Simulation summary

According to r²SCAN, a freestanding 0.78 nm (111) film of ruthenium monoaluminide in Pm3̄m (9 atomic layers thick, Al-terminated top and bottom, top side covered with 6.5 ordered F adatoms per nm²) (remark: not checked against measurements) has an adsorption energy per F atom relative to ½ F₂ (negative = bound, no ZPE) of -4.31 eV.

At the PBEsol on rescaled r2SCAN geometries level, a freestanding 0.69 nm (111) film of aluminium in Fm3̄m (3 atomic planes, ordered array of 7.3 F adatoms per nm² on the upper surface) (remark: not checked against measurements; partly reconstructed from the ideal cut) shows an adsorption energy per F atom relative to ½ F₂ (negative = bound, no ZPE) of -4.09 eV.

At the RPBE on rescaled r2SCAN geometries level, a freestanding 0.75 nm (110) film of cobalt disilicide in Fm3̄m (4 atomic planes, ordered array of 5 F adatoms per nm² on the upper surface) (remark: not checked against measurements) shows an adsorption energy per F atom relative to ½ F₂ (negative = bound, no ZPE) of -3.51 eV.

At the PBEsol on rescaled r2SCAN geometries level, a freestanding 0.57 nm (110) film of copper dialuminide in I4/mcm (5-layer slab, Al-terminated on both sides, outermost Al–Al interlayer spacing 1.35 Å before relaxation, ordered F adlayer on the top surface at 4.9 atoms/nm²) (remark: not checked against measurements) shows an adsorption energy per F atom relative to ½ F₂ (negative = bound, no ZPE) of -4.59 eV.

According to r²SCAN, a free-standing 1.84 nm thick (010) film of NiSi in Pnma (11 atomic layers, with 3.5 F atoms/nm² adsorbed in an ordered layer on the top face) (remark: not checked against measurements) has an adsorption energy per F atom relative to ½ F₂ (negative = bound, no ZPE) of -4.46 eV.

At the r²SCAN level, a freestanding 0.67 nm (111) film of iridium in Fm3̄m (3 atomic planes, ordered array of 7.8 F adatoms per nm² on the upper surface) (remark: not checked against measurements) shows an adsorption energy per F atom relative to ½ F₂ (negative = bound, no ZPE) of -2.58 eV.

At the RPBE on rescaled r2SCAN geometries level, a freestanding 0.84 nm (101̄0) film of molybdenum monophosphide in P6̄m2 (non-symmetric slab, 6 layers of atoms, phosphorus-terminated upper face decorated with ordered fluorine adatoms at an areal density of 9.7 nm⁻²) (remark: not checked against measurements) shows an adsorption energy per F atom relative to ½ F₂ (negative = bound, no ZPE) of -2.99 eV.

According to RPBE on rescaled r2SCAN geometries, a freestanding 1.1 nm (100) film of molybdenum in Im3̄m (7 atomic planes, ordered array of 10.1 F adatoms per nm² on the upper surface) (remark: not checked against measurements) has an adsorption energy per F atom relative to ½ F₂ (negative = bound, no ZPE) of -4.02 eV.

According to r²SCAN, a freestanding 1.07 nm (111) film of nickel monoaluminide in Pm3̄m (13 atomic layers thick, Al-terminated top and bottom, top side covered with 7.1 ordered F adatoms per nm²) (remark: not checked against measurements) has an adsorption energy per F atom relative to ½ F₂ (negative = bound, no ZPE) of -4.46 eV.

According to PBEsol on rescaled r2SCAN geometries, a freestanding 0.64 nm (0001) film of elemental ruthenium in P6₃/mmc (3 atomic planes, ordered array of 7.9 F adatoms per nm² on the upper surface) (remark: not checked against measurements) has an adsorption energy per F atom relative to ½ F₂ (negative = bound, no ZPE) of -2.98 eV.

According to r²SCAN, a freestanding 0.71 nm (111) film of scandium trialuminide in Pm3̄m (3 atomic planes, ordered array of 3.5 F adatoms per nm² on the upper surface) (remark: not checked against measurements) has an adsorption energy per F atom relative to ½ F₂ (negative = bound, no ZPE) of -4.72 eV.